r2SCAN+rVV10 gives the band of the O-H stretch of weakly hydrogen-bonded OH bonded to Al and Hf (one mode per cell) at the reacting site after the step O-H* + AlEt3 → O-AlEt2* + C2H6 on hydroxylated (1̄11) surface of monoclinic HfO₂ with 2.3 terminal OH/nm² and 2.3 bridging OH/nm² (computational cell 1.3 nm² in area) (remark: such values missed their lab check in r2SCAN+rVV10; the product may have lower forms) a harm. freq. of 3714 cm-1 and a harmonic band position after H → D exchange of 2702 cm-1.